Computed values

Formula  Case  Functional  Remark  Result
amorphous Si3N4, surface groups: 4.3 NH2/nm² + 4.3 NH/nm²  reaction N-H* + Ru(EtCp)2 → N-Ru(EtCp)* + EtCpH (Ru(EtCp)2 = bis(ethylcyclopentadienyl)ruthenium) at a full inhibitor layer of methanesulfonic acid (bound by MeSO3H + NH2* → CH3SO3* + NH3; 3.4 per nm²), less one molecule per cell,, 1.16 nm² cell, gas at 10 Pa  transition-state theory on rev-vdW-DF2//r2SCAN+rVV10  not checked against measurements; a spectator ligand has slipped on or left its metal; an unconfirmed saddle; its edge-sharing tetrahedra may be unusually reactive; one patch of a glass that a learned potential made; the slab has a lower form; with estimated vibrations  kB T² d ln k/dT for the reaction from the adsorbed state at 250 °C 3.20 eV; log10 of the rate constant from the adsorbed state in s⁻¹ at 250 °C -17.9; log kb (base 10, backward reaction, s⁻¹) at 250 °C 1.8; log10 of the reaction probability at 250 °C -29.7
amorphous SiO2 with 4.1 OH per nm²  reaction O-H* + MoCl5 → O-MoCl4* + HCl at a full inhibitor layer of acetic acid (bound by AcOH + OH* → C2H3O2* + H2O; 3.4 per nm²), less one molecule per cell,, 1.45 nm² cell, gas at 10 Pa  transition-state theory on r2SCAN+rVV10  not checked against measurements; one patch of a glass that a learned potential made; the slab has a lower form; with estimated vibrations  kB T² d ln k/dT for the reaction from the adsorbed state at 400 °C 1.33 eV; log10(A / s⁻¹) for the reaction from the adsorbed state at 400 °C 13.2; log10 of the rate constant from the adsorbed state in s⁻¹ at 400 °C 3.2; log kb (base 10, backward reaction, s⁻¹) at 400 °C 6.8; log10 of the reaction probability at 400 °C -6.0